Simulation summary

Within harmonic transition-state theory on optB88-vdW//rev-vdW-DF2, HCOOH* → COOH* + H* on Ir(111) already carrying 7.8 × 10¹⁴ CO/cm² (slab cell with a surface area of 1.03 nm²) (remark: the same calculation in rev-vdW-DF2 missed its lab check on clean surfaces' barriers; the layer rearranges into a higher form than its reference, and a lower one may exist; any barrier to entering the layer is left out; the saddle is mainly another motion than the bond's breaking) is found to have a log10 of the unblocked reaction probability per gas-surface encounter at 300 °C (no blocking by the layer) of -6.8. Within DFT (r2SCAN), an extra W atom in organosilicate glass (SiCOH) with one methyl group to three Si (charge +1, Fermi level at mid-gap, mean over cells' lowest sites) (remark: not checked against measurements; the glass is a bond-switching model) is found to have a solution energy with respect to elemental bulk W of 5.77 eV and an E_sol (ref. free W atom) of -2.15 eV.